DFT results

Formula, Case, Functional, Remark, E_ads (negative if bound) [eV], Change in adsorption energy relative to the clean surface (positive = weaker binding) [eV]
RhF₆ on the (111) surface of rhodium precovered with 9.9 hydrogen atoms per nm², 1.01 nm² cell, rev-vdW-DF2, this method missed its lab check on clean surfaces, -3.93, 0.15